DFT results

Compound & Space group & System & Theory & Remark & Result \\
\hline
alpha-quartz silica & #154 & Au(Si) defect, charge 0, spin 1/2, about C1 symmetry, nucleus: O with 1 Si at 1.65 Å and 1 Au at 1.88 Å, with the most spin & DD-PBE0 on HSE06 geometries & - & isotropic ¹⁷O hyperfine constant A_iso -16.0 MHz; uniaxial hyperfine constant b of the oxygen-17 nucleus (A∥ = a + 2b) -65.0 MHz; Voronoi spin population of the atom 0.359 electrons \\
monoclinic HfO2 & P21/c & Cr on Hf's site, charge +2, spin 1, about C1 symmetry, nucleus: O with 1 Cr at 1.76 Å and 2 Hf at 2.16 to 2.19 Å, 1.76 Å from the atom with the most spin & PBEsol on HSE06 geometries & a lower, rearranged state exists; not a gapped ground state in this method & isotropic ¹⁷O hyperfine constant A_iso 1.12 MHz; uniaxial hyperfine constant b of the oxygen-17 nucleus (A∥ = a + 2b) -6.16 MHz; ¹⁷O nuclear quadrupole coupling e²Qq/h -2.60 MHz; Voronoi spin population of the atom 0.058 electrons \\